{"formula": "intermetallic TiAl", "sg": "P4/mmm", "case": "unsupported nanowire of diameter 1.14 nm with its axis along [110], made, indices of the four-atom cell, 18 atoms per repeat, as Al9Ti9", "xc": "r2SCAN meta-GGA", "remark": "magnetic here, unlike the bulk, perhaps spuriously; another spin state competes", "density of states at the Fermi level [states/(eV atom)]": 0.442}
{"formula": "intermetallic RhAl", "sg": "Pm-3m", "case": "magnesium atoms randomly occupying aluminum lattice sites, 11.8 per 100 lattice sites, or 24% of the Al sites", "xc": "r2SCAN on PBEsol geometries", "density of states at the Fermi level [states/(eV atom)]": 0.18}
{"formula": "niobium silicide (NbSi2)", "sg": "P6222", "case": "freestanding 1.32 nm (0001) film, 6 atomic layers", "xc": "RPBE on rescaled r2SCAN geometries", "density of states at the Fermi level [states/(eV atom)]": 0.740}
{"formula": "Ti45Al30O25 in amorphous form", "case": "melt-quenched", "xc": "DFT (PBEsol)", "remark": "a learned potential made the glass", "density of states at the Fermi level [states/(eV atom)]": 0.65}